Simulation summary

orthorhombic CdCs2Te2 [Ibam]
functional: DFT (LDA)
remark: doubtful: it includes the strain energy of another functional's geometry
formation energy: -0.9 eV atom⁻¹